First-principles data

tetragonal HfPdZn2 (P4/mmm, No. 123) | N12 (remark: without LO-TO splitting) | highest Γ-point phonon frequency: 184 cm⁻¹
tetragonal AlAsGa2P2 (I-4m2, No. 119) | DFT-PBEsol | average volume per atom: 21.0 Å³ per atom
tetragonal SbScSe (P4/nmm, No. 129), +4.5% [001] uniaxial strain, lateral dimensions fixed | DFT-HSE06 | DOS near EF (about ±0.2 eV): 0.358 states/eV per atom | energy difference ΔE with respect to the unstrained lattice: 14.37 meV atom⁻¹ | σ (uniaxial, tension positive): 4.049 GPa
tetragonal RhTi4Zr (P4/mmm, No. 123), in the unit cell of Hf4ZrRh | DFT-PBEsol (remark: doubtful) | out-of-plane (c-axis) ρλ product: 31.69 10⁻¹⁶ Ω m²
cubic CrMo2W (F-43m, No. 216), ε_biax = -0.75% in the (001) plane | DFT-r2SCAN | lowest optical phonon frequency at Γ (imaginary shown as negative): 185.9 cm⁻¹
orthorhombic AlMoNiTi (Cmm2, No. 35) | EAM (force field) | Γ-point frequency of the computational cell's topmost phonon branch: 279.1 cm⁻¹
rhombohedral fluorine (R-3m, No. 166), at 4 GPa | DFT (LDA) (remark: without LO-TO splitting) | highest Γ-point phonon frequency: 982 cm⁻¹
monoclinic AgLaSe3Sr (C2/m, No. 12) | DFT-r2SCAN | unit-cell edge length a: 18.82 angstrom | b lattice parameter: 4.255 angstrom | c-axis lattice parameter: 8.712 angstrom | calculated density: 5.607 g/cm3 | average distance from each atom to its closest neighbor: 2.892 angstrom | conventional unit cell angle β: 104.1 degrees
ScPtPdZn (I-4m2) | DFT-PBEsol | ΘD (elastic): 306.9 K
CaNi2Sn2O7 (I4/mmm) | SevenNet-0 (machine-learned potential) (remark: not the ground state) | elastic tensor component C44: 33.44 GPa | Hill-averaged Poisson ratio: 0.352 | vL (polycrystal): 6.167 km s⁻¹ | transverse wave speed cT in a polycrystalline solid: 2.948 km s⁻¹ | ΘD (elastic): 428.2 K
KLiGeF6 (P312) | DFT-HSE06 | calculated direct band gap: 8.914 eV
tetragonal AsGa3P2 (I-4m2, No. 119), ε_biax = -2% in the (001) plane | PET-OMat-S (machine-learned potential) | energy difference ΔE with respect to the unstrained lattice: 6.864 meV atom⁻¹ | average of the two in-plane principal stresses (tension taken as positive): -2.580 GPa
Ag4Au4SeS3 (Cm) | optB86b-vdW | effective mass of electrons: 0.16 m_e
tetragonal CMgNiRh2 (P4/mmm, No. 123), ε_biax = -0.8% in the (110) plane | DFT-r2SCAN | unit-cell edge length a: 4.042 angstrom | c-axis lattice parameter: 3.733 angstrom | calculated density: 8.191 g/cm3 | average distance from each atom to its closest neighbor: 2.105 angstrom | minimum distance from Mg to its nearest neighbors: 2.751 angstrom | largest Mg–ligand distance in the first coordination shell: 2.879 angstrom
B5N4Sb (I-4) | DFT-PBEsol | n∞ (orientational average): 2.701 | extraordinary minus ordinary refractive index: -0.086
Cd2BeS2Te (I-4m2) | DFT-r2SCAN | average volume per atom: 24.0 Å³ per atom